Computed values

elementary step chd* → cyclo[CH<sub>2</sub>CHCHCHCHCH]* + H* on Ru(0001) with coadsorbed F at 11.8 per nm², 1.02 nm² cell, chd: 1,3-cyclohexadiene
functional: r2SCAN+rVV10//rev-vdW-DF2
remark: the same calculation in rev-vdW-DF2 missed its lab check on clean surfaces' barriers; includes a transfer of charge that depends on the cell, and is probably overstated; the barrier may be too low, as DFT didn't follow the whole path
E<sub>TS</sub> − E<sub>IS</sub>, with the adsorbed reactant as initial state: 0.68 eV

reaction Ir(hfac)(CO)2* → Ir(CO)2* + hfac* on Ir(211) precovered with 7.7 NH per nm², 1.82 nm² cell, hfac: hexafluoroacetylacetonate
functional: rev-vdW-DF2
remark: this method missed its lab check on clean surfaces' barriers; an adsorbed state may be short-lived; it may split as it lands; the barrier may be far too high, as the path may not begin at the reactant's lowest pose; DFT didn't follow the whole path
E<sub>TS</sub> − E<sub>IS</sub>, with the adsorbed reactant as initial state: 0.73 eV